Calculated properties

With HSE, we obtain for the titanium–vacancy complex (Ti_Hf–V_O) in polar orthorhombic HfO2 (Pca21, No. 29) (charge -1, spin 1/2, on the O site with 4 Hf at a mean 2.18 Å, about C1 symmetry, nucleus: Hf with 6 O at 2.04 to 2.21 Å, 3.35 Å from the atom with the most spin) (remark: hardly checked against measurements for such a metal; the electron may be partly the host's own; the isotropic part lacks core polarization) a Hf-177 isotropic HFCC of -3.92 MHz and a dipolar ¹⁷⁷Hf hyperfine coupling constant T (A∥ = a_iso + 2T) of 0.76 MHz. With GGA-PBEsol, we obtain for the band of the antisymmetric Si-O stretch of O bonded to two Si (one mode per cell) at the reacting site before the step O-SiMe3* + Sn(NMe2)4 → O-Sn(NMe2)3* + SiMe3(NMe2) (earlier: SiMe3(NMe2) binds at O-H and loses NMe2 as HNMe2) on α-cristobalite SiO2(101) surface with 4.9 single silanol groups per nm² (supercell cross-section 1.6 nm²) a mean bond distance of the stretching bonds of 1.637 Å.